Simulation summary

1. BiSbSe2Te [P2/m]: SevenNet-0+D3(BJ) (machine-learned potential) enthalpy of formation -0.3 eV atom⁻¹
2. ordered Zr0.25Ti0.75O2 [Cmmm]: MACE-MPA-0+D3(BJ) (machine-learned potential) enthalpy of formation -3.3 eV atom⁻¹
3. CuIrO3 [R-3c]: r2SCAN meta-GGA (remark: doubtful: it includes the strain energy of another functional's geometry) enthalpy of formation -0.7 eV atom⁻¹
4. SnPb2S3 [I4/mmm]: r2SCAN meta-GGA (remark: doubtful: it includes the strain energy of another functional's geometry) enthalpy of formation -0.6 eV atom⁻¹
5. zinc blende gallium mononitride [F-43m]: PBEsol+D3(BJ) (remark: doubtful: it includes the strain energy of another functional's geometry) enthalpy of formation -0.8 eV atom⁻¹; vs experiment: GaN (P63mc): formation enthalpy -37.7 kcal/mol, or -0.817 eV/atom (N2 equilibrium pressure)
6. PuNi3-type ThFe3: DFT (PBEsol) enthalpy of formation -0.1 eV atom⁻¹
7. NbW3 [Cmmm]: PET-OMat-S (machine-learned potential) enthalpy of formation 0.0 eV atom⁻¹
8. wurtzite ZnO [P63mc]: DFT (PBEsol) enthalpy of formation -1.5 eV atom⁻¹; vs experiment: formation enthalpy -348.28 kJ/mol (zincite, 298 K)